DFT results

Q: What does DFT-r2SCAN give for Mg₂NiAg intermetallic (space group Fm3̄m)?
A: The formation enthalpy is -0.10 eV atom⁻¹.

Q: What does RPA@r²SCAN give for Hf3CoNi2Si3 (space group P3m1)?
A: The formation enthalpy is -0.37 eV atom⁻¹.

Task: estimate the DFT-HSE06 result for Ga₄B₂P₅Sb (space group P3m1) (remark: doubtful: it includes the strain energy of another functional's geometry).
Answer: formation enthalpy -0.12 eV atom⁻¹

Q: What does DFT-HSE06 give for LiScNbCoCu₂Al₃ (space group Pm)?
A: The formation enthalpy is -0.19 eV atom⁻¹.

Q: What does DFT-PBEsol give for NaTlRuF₆ (sodium thallium ruthenium fluoride) (space group F4̄3m)?
A: The formation enthalpy is -1.96 eV atom⁻¹.

Task: estimate the DFT-r2SCAN result for K₅CuSb₂ (potassium copper antimonide) (space group R3̄m).
Answer: formation enthalpy -0.49 eV atom⁻¹

Task: estimate the r²SCAN+SOC result for Y₃RuSn₃Ge₂ (yttrium ruthenium tin germanide) (space group P6̄2m).
Answer: formation enthalpy -0.68 eV atom⁻¹

Task: estimate the DFT (LDA) result for PtNi₂Si (platinum nickel silicide) (space group I4̄m2) (remark: doubtful: it includes the strain energy of another functional's geometry).
Answer: formation enthalpy -0.48 eV atom⁻¹